Simulation summary

r2SCAN+D3(BJ) gives a sheet of Ni5SiSe2 (space group I4/mmm) (3 layers) a work function φ of 4.76 eV. hybrid DFT (HSE06) predicts that Hf2CSi (11-20) (space group No. 194) (slab thickness = 4.9 Å) has a work function φ of 3.22 eV. DFT (PBEsol) predicts that a (110)-oriented film of MoIr (approx. thickness: 10 Å, orientation: {100} (parent cubic basis), substitution: Rh for outermost Ir) has a work function φ of 4.50 eV. DFT (PBEsol) gives a 2D sheet of VMoNbS6 a work function φ of 5.92 eV. DFT (PBEsol) predicts that Y8ZnAl2 (100) (space group No. 12) (slab thickness = 8.8 Å) has a work function φ of 3.45 eV. r2SCAN+SOC predicts that Sc2Ru3Al (010) (space group No. 65) (slab thickness = 19.7 Å) has a work function φ of 4.25 eV. hybrid DFT (HSE06) gives Rh4InSn6 (001) (space group No. 121) (slab thickness = 9.7 Å) a work function φ of 4.67 eV. HSE12+SOC gives BaZn2AlSn (100) (space group No. 107) (slab thickness = 4.6 Å) a work function φ of 3.47 eV. r2SCAN+SOC gives TaIr (001) (space group No. 51) (slab thickness = 9.6 Å) a work function φ of 4.25 eV. DFT (r2SCAN) predicts that BaPt2GeBi (010) (space group No. 11) (slab thickness = 7.0 Å) has a work function φ of 3.50 eV. HSEsol gives the (10-10) surface of Mn6Ge2P (space group P-62m) (21.9 Å film) a work function φ of 4.32 eV. hybrid DFT (HSE06) predicts that ZrCuAl (11-20) (space group No. 187) (slab thickness = 8.4 Å) has a work function φ of 4.20 eV. DFT (PBEsol) predicts that the (001) surface of CuZrF6 (space group C2/m) (12.4 Å film) has a work function φ of 7.90 eV. DFT (r2SCAN) gives MoFe4 (101) (space group No. 87) (slab thickness = 7.9 Å) (remark: doubtful) a work function φ of 4.23 eV. DFT (PBEsol) gives Zr4Al (110) (space group No. 87) (slab thickness = 9.9 Å) a work function φ of 3.42 eV. r2SCAN+rVV10 predicts that PtNi2CuAl4 (110) (space group No. 99) (slab thickness = 6.2 Å) has a work function φ of 4.87 eV. PBEsol+SOC predicts that PuMn2Si2 (100) (space group No. 139) (slab thickness = 7.6 Å) has a work function φ of 4.02 eV. DFT (LDA) predicts that WPt2Ni (100) (space group No. 139) (slab thickness = 7.6 Å) has a work function φ of 5.34 eV. vdW-DF-cx gives TaIrCo (10-10) (space group No. 194) (slab thickness = 3.7 Å) a work function φ of 4.17 eV. hybrid DFT (HSE06) gives the (10-10) surface of La2Ir (space group P-3m1) (14.6 Å film) a work function φ of 2.62 eV. hybrid DFT (HSE06) predicts that Sc4IrCoNi2 (11-20) (space group No. 166) (slab thickness = 11.1 Å) has a work function φ of 3.82 eV. DFT (PBEsol) predicts that a (101)-oriented film of MgSc4Ag (around 13 Å in thickness) has a work function φ of 3.20 eV. hybrid DFT (HSE06) predicts that the (10-11) surface of SrLa2 (space group P-3m1) (9.3 Å film) has a work function φ of 2.70 eV. vdW-DF3-opt2 gives Pd3Au3Cu2 (100) (space group No. 71) (slab thickness = 7.8 Å) a work function φ of 5.37 eV. PBEsol+SOC gives UBN (100) (space group No. 63) (slab thickness = 7.1 Å) a work function φ of 3.39 eV. GAM gives a neutral Sb monovacancy (site 5 of 6) in a sheet of Sb6S4Se2Te3 (simulation box of 30 atoms) (remark: doubtful) a work function φ of 4.36 eV. DFT (PBEsol) gives BaMgAu2Zn2 (10-10) (space group No. 164) (slab thickness = 15.6 Å) a work function φ of 3.91 eV. DFT (PBEsol) gives the (110) surface of Mn2Fe2PdNi3 (space group P4/mmm) (7.5 Å film) a work function φ of 4.59 eV. HISS gives a (110) film of WRu2Si (about 8 Å thick (on the ordered crystal's own axes)) a work function φ of 4.82 eV. r2SCAN+rVV10 predicts that ZrPd3 (100) (space group No. 139) (slab thickness = 7.9 Å) has a work function φ of 4.25 eV. hybrid DFT (HSE06) gives CaNiSi2 (11-20) (space group No. 194) (slab thickness = 3.8 Å) a work function φ of 3.86 eV. DFT (PBEsol) predicts that a (101) film of VPd3Cu2 (about 13 Å thick ({301} on the underlying tetragonal axes), with Au for the outermost Cu) has a work function φ of 4.85 eV.